Simulation summary

We ran r2SCAN+rVV10 with HSE06 band edges on C2/m AlWO4(20-1) on P-4m2 AlInAs2(100) [zincblende (110)] and found that its Ev(AlWO4) - Ev(AlInAs2) is -1.38 eV and its Ec(AlWO4) - Ec(AlInAs2) is -0.451 eV.
We ran HSE06 with spin–orbit coupling on a Cd0.6875Zn0.3125Se/Cd0.4375Mg0.5625S0.25Se0.75 heterostructure grown on InP(001) and found that its Ec(Cd0.4375Mg0.5625S0.25Se0.75) - Ec(Zn0.3125Cd0.6875Se) is 0.471 eV, its Ev(Zn0.3125Cd0.6875Se) - Ev(Cd0.4375Mg0.5625S0.25Se0.75) is 0.535 eV, its calculated Eg(Zn0.3125Cd0.6875Se) is 1.56 eV and its calculated Eg(Cd0.4375Mg0.5625S0.25Se0.75) is 2.56 eV.
When orthorhombic strontium zirconate (001) grown on tetragonal copper indium diselenide (110) is calculated with r2SCAN+rVV10, the work per unit area to separate the interface into two free surfaces is 1.03 J/m2, the shortest film–substrate distance is 1.94 Å and the interfacial dipole energy is -1.04 eV.
When hexagonal Zr3Al3C5(0001) on a cubic chromium nitride (100) substrate is calculated with r2SCAN+rVV10 with HSE06 band edges (remark: this method failed a lab check: a barrier's change between two metals on one substrate), the n-type barrier height is 0.245 eV and the p-type barrier height is 1.37 eV.
We ran r2SCAN+rVV10 on cubic Laves phase MgCu2(111) grown on hexagonal magnesium(0001) and found that its work per unit area to separate the interface into two free surfaces is 2.28 J/m2, its shortest film–substrate distance is 2.50 Å and its contact potential difference Φ(MgCu2) − Φ(Mg) is 0.704 eV.
When body-centered cubic radium(110) grown on cubic barium stannate (110) is calculated with r2SCAN+rVV10, the shortest film–substrate distance is 2.42 Å and the interfacial dipole energy is -1.78 eV.
We ran HSE06 with spin–orbit coupling on In0.25Al0.75N/AlN on Al0.0625Ga0.9375N(0001) (remark: this method failed a lab check: barrier for holes) and found that its Ev(In0.25Al0.75N) - Ev(AlN) is 0.282 eV.
When cubic sodium chloride (100) grown on tetragonal lead chlorofluoride (001) is calculated with r2SCAN+rVV10, the work per unit area to separate the interface into two free surfaces is 0.481 J/m2, the shortest film–substrate distance is 2.67 Å and the interfacial dipole energy is -0.621 eV.